First-principles data

crystal; symmetry; system; functional; remark; result
bare cubic TaN(100), distorted; -; C atom (bonded to 3 H and Si, and to Ta of the surface) of intact adsorbed SiMe2(NMe2)2, coverage 0.65 per nm²; RPBE ΔSCF on r2SCAN+rVV10 geometries; "its lab check passed, but had no case like this; the thin slab distorts; the surface is metastable, as it has a lower form; partly dissociated, with a bond stretched by over 18%; the slab is probably too thin, so it may be 0.4 eV off"; core-level C 1s binding energy (from the Fermi level, calibrated to one measured line) 285.28 eV
interstitial O near the interface of Si4O5N2 on Si(001); -; 0.5 Å into the amorphous Si4O5N2 from interface 2, bonded to 2 Si at charge 0; HISS; "one site in one model; shallow levels aren't counted; the defect moves or rebonds away from this site"; stable charge across the gap of Si 0.00 e
gas-phase DI process e⁻ + C2F5Cl → 2e⁻ + CF2Cl⁺ + CF3; -; parent molecule: chloropentafluoroethane; PBE0-D3(BJ)//ωB97X-D3(BJ); -; thermochemical threshold energy at 0 K 12.24 eV
scandium-doped wurtzite AlN, 50% of cation sites, column-ordered along the c direction; -; Al24Sc24N48 supercell, cell relaxed to zero stress, no domain walls; r²SCAN; functionals disagree widely; piezoelectric constant d33,f of a clamped film (along c) 22.82 pm/V
BaCeO3 (perovskite); -; stress-free Pnma crystal, a ≤ b ≤ c along the pseudocubic cell edges; GGA-PBEsol; the same calculation in PBEsol on the r2SCAN+rVV10 structure missed its lab check; "optical permittivity along a 5.41; optical permittivity along b 5.47; optical permittivity along c 5.47"
CH2CHCH(a) → CHCHCH(a) + H(a) on the Al-terminated (100) face of RuAl; -; -; harmonic transition-state theory on optB88-vdW//rev-vdW-DF2; the same calculation in rev-vdW-DF2 missed its lab check on barriers; "log10 of the forward rate constant in s⁻¹ (200 °C) 0.5; log10 of the forward rate constant in s⁻¹ (300 °C) 2.7; log10 of the forward rate constant in s⁻¹ (400 °C) 4.3; log10 of the backward rate constant in s⁻¹ (300 °C, per site at unit coverages) 1.8"
ZrMoP; P-62m; r2SCAN structure; r2SCAN with spin–orbit coupling + Boltzmann transport with a constant relaxation time; "the same calculation in r2SCAN missed its lab check on Hall coefficients for a constant mean free path; the mean Hall coefficient's sign depends on the scattering that is assumed; so anisotropic that a polycrystal's value can lie far from the mean"; "ordinary weak-field Hall coefficient at 295 K (negative if electron-like) (field along a) 1.12 ×10⁻¹⁰ m³/C; ordinary weak-field Hall coefficient at 295 K (negative if electron-like) (field along c) -6.99 ×10⁻¹⁰ m³/C; ordinary weak-field Hall coefficient at 295 K (negative if electron-like) (averaged over directions) -1.58 ×10⁻¹⁰ m³/C"
Ga(CH3)3 + Si2H6 → Ga(SiH3)(CH3)2 + SiH3CH3 (silylation, gas phase); -; -; transition-state theory with Eckart tunneling on ωB97M-V//ωB97X-D3(BJ); not checked against measurements; "log10 of the reaction probability per collision (100 °C, high-pressure limit) -25.3; log10 of the reaction probability per collision (200 °C, high-pressure limit) -21.1; log10 of the reaction probability per collision (300 °C, high-pressure limit) -18.4; log10 of the reaction probability per collision (400 °C, high-pressure limit) -16.4"
amorphous InGaZnO4 of low density (4.75 g/cm³); -; defect-free, quenched sample 8; r2SCAN ΔSCF; "such values missed their lab check; a learned potential made the glass"; "change in the mean binding-energy difference O 1s less In 3d (relative to crystalline In2O3) 0.04 eV; change in the mean binding-energy difference O 1s less Ga 2p (relative to crystalline β-Ga2O3) -0.34 eV; change in the mean binding-energy difference O 1s less Zn 2p (relative to crystalline ZnO) -0.46 eV"
tetragonal GeSi3; P-4m2, No. 115; Pd_Si, ordered alloy, 1c site with 4 Si nearest neighbors at an average distance of 2.36 Å; r²SCAN; the spin is unsure; "unpaired electrons (charge +2) 0.0; unpaired electrons (charge +1) 1; unpaired electrons (charge 0) 0.0; unpaired electrons (charge -1) 1; local moment on the Pd atom (charge +1, in its PAW sphere) 0.17 μB; local moment on the Pd atom (charge -1, in its PAW sphere) 0.18 μB"
P-doped Si3Ge (P-4m2) with 4.17% of the Si sites substituted (1.5×10²¹ cm⁻³); -; ordered alloy, periodic array of neutral dopants, site beside 4 Si, at the undoped r2SCAN lattice, site symmetry -42m, no spin-orbit coupling; r²SCAN; "not checked against measurements; another form is close in energy, and other methods may prefer it"; "Fermi level above the conduction band edge (undoped host with as many electrons in rigid bands) 0.539 eV; density of states at the Fermi level (undoped host with as many electrons in rigid bands) 7e+21 per eV per cm³"
Cu2O(100) with 5.6 bridging OH per nm² (a model of copper's native oxide); -; "reaction [C4H9O3P]H* + MoCl5 → [C4H9O3P]MoCl4* + HCl at a full inhibitor layer of butylphosphonic acid (bound by BuPO3H2 + OH* → PC4H10O3* + H2O; 5.6 per nm²), less one molecule per cell,, 1.43 nm² cell, gas at 10 Pa"; transition-state theory on r2SCAN+rVV10; "not checked against measurements; from a constrained structure, not a true saddle; its electronic state is in doubt; the adsorbed precursor is ionized, so this holds only at about one per cell; the reference layer relaxed to a lower form; the true top may be higher; with estimated vibrations"; "log10 of the net rate per site in s⁻¹, ignoring competing reactions (250 °C) -7.1; log10 of the net rate per site in s⁻¹, ignoring competing reactions (400 °C) -5.7; log10 of the net rate per site in s⁻¹, ignoring competing reactions (550 °C) -4.8"
amorphous SiO2 surface bearing 4.1 OH groups per nm²; -; "reaction O-H* + Ru(EtCp)(dmpd) → O-Ru(EtCp)* + Hdmpd (Ru(EtCp)(dmpd) = (2,4-dimethylpentadienyl)(ethylcyclopentadienyl)ruthenium) at a full inhibitor layer of butylphosphonic acid (bound by BuPO3H2 + OH* → PC4H10O3* + H2O; 3.4 per nm²), in-plane cell area 1.45 nm²"; rev-vdW-DF2//r2SCAN+rVV10; "not checked against measurements; from a constrained structure, not a true saddle; one patch of a glass that a learned potential made; the slab has a lower form"; "transition-state energy (relative to the separated reactants) 3.02 eV; activation barrier (from the adsorbed state) 3.85 eV; shift of the transition-state energy by the inhibitor (inhibited less uninhibited surface, each at its best site) 3.52 eV"
the reaction Mo(CO)5* → Mo(CO)4* + CO* on Si-terminated tetragonal MoSi2(112); -; -; RPBE//rev-vdW-DF2; -; activation barrier from the adsorbed reactant 0.63 eV
gas-phase dissociative ionization e⁻ + SiH(OEt)3 → Si(OEt)3 + H⁺ + 2 e⁻; -; -; ωB97M-V//ωB97X-D3(BJ); not checked against measurements; thermochemical threshold energy at 0 K 17.63 eV
H-atom loss on electron ionization of gaseous TeHI (products: TeI⁺ + H + 2 e⁻); -; -; r2SCAN-D4//ωB97X-D3(BJ); not checked against measurements; thermochemical threshold energy at 0 K 10.75 eV
bare Ru(0001); -; "reaction [C6H15O3Si]* + HfI4 → I* + [C6H15O3Si]HfI3* at a full inhibitor layer of trimethoxy(propyl)silane (bound by Si(nPr)(OMe)3 → SiC6H15O3* + ½ H2; 1.9 per nm²), 1.57 nm² cell, gas at 10 Pa"; transition-state theory on optB88-vdW//r2SCAN+rVV10; "not checked against measurements; from a constrained structure, not a true saddle; other bonds change too; the top may be a constrained point on the way into the layer; with estimated vibrations"; "log10 of the net rate per site in s⁻¹, ignoring competing reactions (150 °C) 4.0; log10 of the net rate per site in s⁻¹, ignoring competing reactions (250 °C) 3.9; log10 of the net rate per site in s⁻¹, ignoring competing reactions (350 °C) 3.5"
hydroxylated monoclinic ZrO2(-111), with 4.5 bridging OH per nm²; -; "tetrakis(dimethylamido)hafnium adsorbed on a full inhibitor layer of acetic acid (bound by AcOH + OH* → C2H3O2* + H2O; 4.5 per nm²), less one molecule per cell,, 1.33 nm² cell, gas at 10 Pa"; transition-state theory on r2SCAN+rVV10; "not checked against measurements; with estimated vibrations"; log10 of the equilibrium fractional coverage by the intact molecule, ignoring reactions (250 °C) -11.5
Mg/Ti co-substituted wurtzite GaN with cation-site fractions of 4.17% Mg and 4.17% Ti; -; σ = 0, single SQS configuration, Ga44Mg2Ti2N48; r2SCAN+rVV10; -; "mean Born effective charge of N (perpendicular to c) -2.65 e; mean Born effective charge of N (along c) -2.80 e"
cleavage of Rh(CH2CHCH2)2(CH2CHCH)* into Rh(CH2CHCH2)2* and CH2CHCH* on MnP-type RhSi(011) terminated by Si (axis convention b < a < c); -; -; r2SCAN+rVV10//rev-vdW-DF2; this method puts whole depositions too far uphill; reaction energy (each species adsorbed separately) -0.81 eV
gas-phase reaction WOF4(NHMe2) → WOF4 + HNMe2; -; -; PBE0-D3(BJ); -; "W-N distance to the leaving ligand in the reactant 2.424 Å; total Wiberg-Mayer bond order to the leaving ligand 0.24; relaxed force constant of the bond that breaks 88 N/m; Bader charge on the leaving ligand in the reactant 0.13 e; electronic dissociation energy to unrelaxed fragments 142 kJ/mol"
gaseous AlEt3(C2H4); -; -; PBE0-D3(BJ); -; "dipole moment 2.08 D; HOMO energy -6.62 eV; calculated HOMO-LUMO gap 5.52 eV; zero-point energy 648.6 kJ/mol; standard entropy at 298 K 510 J/(mol K); harmonic wavenumber of the strongest infrared band 659 cm-1"
bare β-Si3N4(0001); -; "band of the C-H stretch of CH3 bonded to N (the 2nd highest in wavenumber of 3 such; one mode per cell) at the reacting site after the step Hf(NEtMe)4 → Hf(NEtMe)3* + NEtMe*, 1.5 nm² cell"; GGA-PBEsol; "not checked against measurements; the product may have lower forms; rough, from few k-points"; infrared intensity (per cell, summed over both in-plane directions) 85 km/mol
rock salt AlN with Zn on 25% of the cation sites and Si on 25% of the cation sites; -; stress-free, one quasi-random Al24Zn12Si12N48 cell; r2SCAN+rVV10; -; "effective coordination number of N 5.5; mean bond length of N 2.006 Å"
gas-phase reaction [Sr(NMe2)2]2 → 2 Sr(NMe2)2; -; -; ωB97M(2)//PBE0-D3(BJ); not checked against measurements; dissociation enthalpy at 298 K 266.0 kJ/mol
Si–O bond-breaking reaction between HF and Si(OH)2F-OH with participation of H3O⁺ under aqueous conditions; -; 3 additional explicit water molecules, 1 M preassociated etchant, associative pathway; r2SCAN-D4/SMD//B3LYP-D4; "this method missed its lab check; the change with temperature is unreliable"; log10 of the Eyring rate per bond in s⁻¹ (80 °C, 1 mol/L of preassociated etchant) 4.8
gas-phase dissociative ionization e⁻ + TaCl3(OEt) → TaCl3 + OEt⁺ (rearranged) + 2 e⁻; -; -; PBE0-D3(BJ)//ωB97X-D3(BJ); "not checked against measurements; a ground state's spin is unsure"; thermochemical threshold energy at 0 K 10.85 eV
gas-phase ion-pair formation e⁻ + TiCl3(OiPr) → TiCl3⁻ + OiPr⁺ (rearranged) + e⁻; -; -; r2SCAN-D4//ωB97X-D3(BJ); not checked against measurements; thermochemical threshold energy at 0 K 8.14 eV
the gas-phase ion-pair formation e⁻ + Ag(NH3) → Ag⁻ + NH3⁺ + e⁻; -; -; r2SCAN-D4//ωB97X-D3(BJ); not checked against measurements; thermochemical threshold energy at 0 K 9.03 eV
amorphous silicon oxycarbide with 9% C and no H (modelled as Si42C10O64); -; one CH4 molecule, at one cell's lowest site, centred 3.44 Å from the nearest atom of the undisturbed glass, closest contact H to O 2.61 Å; r2SCAN+rVV10; "not checked against measurements; the glass is a bond-switching model"; "solution energy (from the free gas, negative if bound) -0.33 eV; zero-point correction to the solution energy 0.03 eV"
BHF adsorbed on W(110); -; -; RPBE//rev-vdW-DF2; the same calculation in rev-vdW-DF2 missed its lab check; formation energy (against BH3(g), HF(g) and H2(g)) -2.81 eV
gas-phase oxidative addition CoCp(CO) + H2O → CoHCp(OH)(CO); -; -; ωB97X-D3(BJ); -; "reaction entropy at 298 K and 1 bar -160.9 J/(mol K); zero-point contribution to the reaction enthalpy 5.9 kJ/mol"